Computed values

Crystal  Symmetry  Functional  n_max − n_min  RI  expt.
LaAuO2  P63/mmc  HSE06, of the electrons alone, at long wavelengths  0.027  2.092  -
rhodonite (manganese metasilicate)  -  HSE06, on the structure from r2SCAN+U, of the electrons alone, at long wavelengths  0.014  1.730  size of the birefringence 0.014 (rhodonite, natural gem material), refractive index 1.733 (rhodonite, at 589 nm)
HfB2O5  P21/c  r2SCANh, of the electrons alone, at long wavelengths  0.024  1.913  -
CdCu2SiSe4  I-42m  r2SCANh, of the electrons alone, at long wavelengths  0.017  2.721  -
CsSbAsS4  P-1  r2SCAN, of the electrons alone, at long wavelengths  0.657  2.562  -
Al5Sc3O12  Ia-3d  HSE06+D3, of the electrons alone, at long wavelengths  0.000  1.873  -
Zn2BaO3  Immm  r2SCANh, of the electrons alone, at long wavelengths  0.004  2.032  -
Ce7La4O20  P-1  r2SCAN, of the electrons alone, at long wavelengths  0.051  2.369  -
CdMg2S3  Cmc21  r2SCAN, of the electrons alone, at long wavelengths  0.022  2.056  -
CrBaF5  P212121  HSE06, on the structure from r2SCAN, of the electrons alone, at long wavelengths  0.028  1.558  -
Al2BP3O12  P63/m  r2SCANh, of the electrons alone, at long wavelengths  0.031  1.595  -
GaTlO2  Ima2  r2SCANh, of the electrons alone, at long wavelengths  0.158  2.218  -
cesium tetrafluoroaurate  Immm  PBE0, of the electrons alone, at long wavelengths  0.149  1.510  -
columbite-type zinc metavanadate  -  r2SCAN+U, of the electrons alone, at long wavelengths  0.230  2.558  -
Zn4Cu2Sr9O14  C2/m  r2SCAN, of the electrons alone, at long wavelengths  0.056  1.981  -
NbYCa2O6  P21/c  r2SCANh, of the electrons alone, at long wavelengths  0.026  2.017  -
CuAlTe2  I-42d  HSEsol, of the electrons alone, at long wavelengths  0.005  2.799  refractive index 3.3 (chalcopyrite)
lanthanum lutetium oxide  Pnma  HSE06, of the electrons alone, at long wavelengths  0.051  2.016  -
Ag2CdGeS4  Pmn21  r2SCANh, of the electrons alone, at long wavelengths  0.080  2.404  -
CuAu-ordered InGaSb2  P-4m2  HSEsol, of the electrons alone, at long wavelengths  0.005  3.785  -
Na8Si7O18  R-3c  r2SCAN, of the electrons alone, at long wavelengths  0.005  1.592  -
Mg2Si  Fm-3m  r2SCANh, of the electrons alone, at long wavelengths  0.000  3.479  refractive index 3.65
Pr2SiO4CN2  P-1  r2SCANh, of the electrons alone, at long wavelengths  0.254  1.903  -
Sr4Nb2O9  P63/m  r2SCANh, of the electrons alone, at long wavelengths  0.101  1.850  -